First-principles data

crystal & space group & system & theory & remark & result \\
\hline
Ir$_6$TaZr & P4/mmm & neutral zirconium-on-tantalum antisite (Zr$_{Ta}$), 32-site supercell, all Δμ = 0 relative to the elemental phases & PBEsol & - & ΔE$_f$ -0.2 eV \\
Ca2Ga3Al & Cm & (010) surface, 6.7 Å film & r2SCAN+D3(BJ) & - & γ$_{surf}$ 1.1 J m⁻² \\
orthorhombic nickel monogermanide & Pnma & - & PBEsol & - & ΔH$_f$ -0.4 eV per atom \\
HfPt$_2$Se$_8$Ti & P2/m & neutral selenium-site vacancy (V$_{Se}$) (site 2 of 4), 24-atom supercell & r2SCAN+D3(BJ) & - & mean density of states in a window of roughly ±0.4 eV centred on E$_F$ 0.292 states/eV per atom \\
H$_2$Rb$_2$Te & C2/c & - & LDA & doubtful: it includes the strain energy of another functional's geometry & ΔH$_f$ -0.7 eV per atom \\
AsIn$_5$N$_2$Sb$_2$(010) surface & Cm & 8.0 Å thin film & r2SCAN & - & γ$_{surf}$ 0.4 J m⁻² \\
FeGa$_4$IrY$_2$(110) surface & Amm2 & 8.9 Å thin film & HSE06 & not the ground state & mean density of states in a window of roughly ±0.2 eV centred on E$_F$ 0.347 states/eV per atom; spin polarization near the Fermi level 5.77 %; largest single-site spin moment (m$_{max}$) 3.110 Bohr magnetons \\
MoS$_3$SeW & Pmn2$_1$ & isolated sheet, thickness of 2 layers & HSE06+D3 & doubtful & ionization potential 6.1 eV \\
Mo$_2$S$_7$SeV$_2$ & P1 & substitutional antimony on the sulfur site (Sb$_{S}$) (site 1 of 7), 1-in-14 replacement & rev-vdW-DF2 & doubtful: it includes the strain energy of another functional's geometry & substitution energy E$_{sub}$ 2.0 eV \\
Au8Cu & I4/mmm & (001) surface, 7.9 Å film & EAM (force field) & - & γ$_{surf}$ 1.3 J m⁻² \\
Al$_3$CuPd$_4$ & P4/mmm & - & r2SCAN & doubtful & mean density of states in a window of roughly ±0.2 eV centred on E$_F$ 0.292 states/eV per atom \\
In$_6$Sn(11-20) surface & R-3 & 14.0 Å thin film & HSE06 & - & calculated bandgap 0.0 eV \\
Mg6ZnGa2 & P-62m & - & HSE06 & - & volume 20 Å³/atom \\
ordered AlP$_{0.6}$Sb$_{0.4}$(100) surface & Imm2 & 4.1 Å thin film & r2SCAN+rVV10 & - & calculated minimum direct band gap 2.276 eV \\
4H-niobium(IV) selenide & P-6m2 & substitutional aluminum on the niobium site (Al$_{Nb}$) (site 3 of 3), 1-in-12 replacement & HISS & - & mean density of states in a window of roughly ±0.4 eV centred on E$_F$ 0.558 states/eV per atom \\
1T-silicon ditelluride & P-3m1 & - & r2SCAN+D3(BJ) & doubtful & mean density of states in a window of roughly ±0.4 eV centred on E$_F$ 0.347 states/eV per atom \\
AsLaORu & P4/nmm & - & r2SCAN+SOC & - & mean density of states in a window of roughly ±0.4 eV centred on E$_F$ 0.289 states/eV per atom \\
ordered Hg$_{0.5}$Mg$_{0.5}$Te & R3m & - & r2SCAN & - & lattice parameter a 4.624 Å; unit cell dimension c 22.43 Å \\
Mg5Zr4 & I4/mmm & (100) surface, 9.8 Å film & LDA & doubtful & mean density of states in a window of roughly ±0.2 eV centred on E$_F$ 0.775 states/eV per atom \\
SrAu5Ga & I-4m2 & (100) surface, 3.6 Å film & r2SCAN & - & nearest-neighbor distance averaged over all atoms 2.792 Å; z$_{max}$ − z$_{min}$ of the slab's atomic positions 2.774 Å; minimum distance between any two atoms 2.625 Å \\
Ag$_5$In & P-62m & substitutional gallium on the indium site (Ga$_{In}$), 1-in-6 replacement & HSE06 & - & mean density of states in a window of roughly ±0.4 eV centred on E$_F$ 0.244 states/eV per atom \\
B2 CoGa & Pm-3m & substitutional tantalum on the cobalt site (Ta$_{Co}$), 1-in-16 replacement & optPBE-vdW & - & mean density of states in a window of roughly ±0.4 eV centred on E$_F$ 0.642 states/eV per atom; spin polarization near the Fermi level 9.63 %; net spin magnetisation per cell 5.095 Bohr magnetons; largest single-site spin moment (m$_{max}$) 0.485 Bohr magnetons \\
MgNi$_2$P$_2$ & I4/mmm & substitutional manganese on the nickel site (Mn$_{Ni}$), 1-in-10 replacement & LDA & - & mean density of states in a window of roughly ±0.4 eV centred on E$_F$ 0.457 states/eV per atom \\
Mg3Al2SiO8 & Cm & - & PBEsol & - & calculated bandgap 3.5 eV \\